{"compound": "La3ScS6", "space_group": "No. 58", "method": "hybrid DFT (HSE06)", "net magnetic moment μ [μB per atom]": 0.00}
{"compound": "Ge3TeSe2", "space_group": "No. 156", "system": "(10-11)-oriented surface", "method": "r2SCAN+rVV10", "E_surf [J/m²]": 0.46}
{"compound": "KYCu2P2", "space_group": "No. 164", "method": "DFT (r2SCAN)", "lowest principal value of ρ_e-ph at 300 K from r2SCAN with any correction for spin-orbit interaction [μΩ·cm]": 43.79}
{"compound": "δ′-LiAl3", "space_group": "No. 221", "method": "DFT (r2SCAN)", "K_0 [GPa]": 70}
{"compound": "KCu2H3P2O8F2", "space_group": "No. 12", "method": "r2SCAN, with a whole hole", "cross-section σ at the first oxygen K-edge NEXAFS peak with a full 1s hole [Mb]": 0.164, "photon energy of the first O K-edge NEXAFS peak (FCH) [eV]": 530.99, "O K-edge E_0 (first inflection, FCH) [eV]": 530.6, "position of the oxygen K-edge absorption maximum in the full core-hole (FCH) approximation [eV]": 536.8}
{"compound": "CuAl2-type FeSn2", "method": "r2SCAN, for the best-conducting or the mean polarisation", "remark": "above a zero of ε1 at 0.34 eV that is too damped to count", "lowest plasmon excitation energy (polarization-averaged or polarized along the best-conducting direction) [eV]": 15.12}
{"compound": "wurtzite-derived orthorhombic ZnSnN2", "space_group": "No. 33", "system": "(010)-oriented surface", "method": "r2SCAN+rVV10", "E_surf [J/m²]": 1.84}
{"compound": "PuNiC2", "space_group": "No. 38", "method": "DFT (r2SCAN)", "net magnetic moment μ [μB per atom]": 0.00}
{"compound": "Rb2PbO3", "space_group": "No. 36", "method": "hybrid DFT (HSE06)", "calculated min. direct gap [eV]": 2.82}
{"compound": "BaAu2GeSe4", "space_group": "No. 23", "system": "temperature: 300", "method": "hybrid DFT (HSE06)", "κ_L along the highest-κ_L direction (BTE, HSE06, 300 K) [W/m-K]": 0.90, "κ_L,avg (300 K, isotopically pure, BTE, HSE06) [W/m-K]": 0.59, "fractional four-phonon scattering rate Γ_4/Γ_tot of heat-carrying phonons at 300 K from the HSE06 Boltzmann transport equation (BTE) [%]": 20.6, "MFP below which phonons contribute 50% of κ_lat at 300 K (HSE06, BTE) [nm]": 7.0, "300 K lattice thermal conductivity (LTC) along a from the Peierls–Boltzmann equation using HSE06 [W/m-K]": 0.90, "κ_ph,b (300 K, HSE06 BTE) [W/m-K]": 0.24}
{"compound": "Ca3SbN", "space_group": "Pm-3m", "system": "temperature: 600, bands: hse06, carriers: holes, doping: 19", "method": "r2SCAN's bands fitted to HSE06's (without spin-orbit coupling)", "HSE06 energy gap E_g of the underlying band structure [eV]": 1.11}
{"compound": "CdGaPS", "space_group": "No. 160", "method": "r2SCAN+rVV10", "ρ [g cm⁻³]": 4.57, "energy relative to competing phases [meV atom⁻¹]": 36, "cohesive energy [eV atom⁻¹]": 3.36}
{"compound": "In8Te", "space_group": "No. 139", "method": "DFT (r2SCAN)", "net magnetic moment μ [μB per atom]": 0.00}
{"compound": "ZrMoSi", "space_group": "No. 62", "system": "(001)-oriented surface", "method": "DFT (r2SCAN)", "work function φ [eV]": 4.09}
{"compound": "Ba2ReO5", "space_group": "No. 62", "method": "DFT (r2SCAN)", "K_0 [GPa]": 86}
{"compound": "HgWN2", "space_group": "No. 194", "system": "(0001)-oriented surface", "method": "DFT (r2SCAN)", "work function φ [eV]": 4.84}
{"compound": "ferroelectric BaAl2O4", "system": "(10-10)-oriented surface", "method": "DFT (r2SCAN)", "E_surf [J/m²]": 1.61}
{"compound": "CsNdZnTe3", "space_group": "No. 63", "method": "hybrid DFT (HSE06)", "remark": "4f levels left out", "calculated min. direct gap [eV]": 2.11}
{"compound": "AgGa(SeO4)2", "space_group": "C2/m", "method": "hybrid DFT (HSE06)", "static ε_r": 10.1}
{"compound": "SmNi2As2", "space_group": "No. 129", "method": "r2SCAN with the coupling to phonons", "Sommerfeld coefficient γ (r2SCAN, SOC-corrected where applicable) [mJ/(mol K²)]": 5.69}
{"compound": "chalcopyrite AgAlSe2", "space_group": "No. 122", "system": "(110)-oriented surface", "method": "r2SCAN+rVV10", "ionization potential [eV]": 6.11}
{"compound": "Y2Tc2C3", "space_group": "No. 12", "method": "DFT (r2SCAN)", "average volume per atom [Å³/atom]": 14.3}
{"compound": "Rb2DyP5O15", "space_group": "Cc", "method": "DD-r2SCANH", "remark": "4f levels left out", "calculated energy gap [eV]": 9.70}
{"compound": "Mg2CdTeSe2", "space_group": "No. 36", "system": "(100)-oriented surface", "method": "DFT (r2SCAN)", "E_surf [J/m²]": 0.34}